First-principles data

compound & symmetry & system & functional & remark & energy relative to the P63/mmc phase [meV per atom] \\
\hline
BN (boron nitride) & Fmm2 & - & LDA (VWN) & doubtful: it includes the strain energy of another functional's geometry & 0.22 \\
CuSe (cupric selenide) & Fm$\bar{3}$m & - & PET-MAD-S 1.6 (machine-learned potential) & - & 91.37 \\
rhombohedral graphite (carbon) & R$\bar{3}$m & initial space group R$\bar{3}$m, form 2 & r2SCAN & doubtful: it includes the strain energy of another functional's geometry & -3.01 \\